First-principles data

r2SCAN+rVV10 predicts that Pu$_{3}$SeI$_{7}$ (space group P3m1) has a size of the spin moment per plutonium atom with spin-orbit interaction included of 4.64 Bohr magnetons and a net spin magnetic moment including spin–orbit interaction of 14.59 μB per formula unit.